| compound | theory | nearest-neighbour Ta_ads–N_surf distance [Å] | shortest adsorbate-surface Ta-Ta bond length [Å] | nearest-neighbour F_ads–Ta_surf distance [Å] | nearest-neighbour N_ads–Ta_surf distance [Å] | maximum Ta–F bond distance in the adsorbate [Å] | Ta-N bond length of the adsorbed species [Å] |
|---|---|---|---|---|---|---|---|
| Ta(NH2)F2* on the N-terminated ε-TaN(10-11) surface | rev-vdW-DF2 | 2.01 | 2.86 | 2.25 | 2.16 | 2.08 | 2.16 |